DFT results

Formula  Symmetry  Functional  Computed energy gap including spin-orbit interaction [eV]
CaLa3Sn2  Ibam, no. 72  r²SCAN  0.00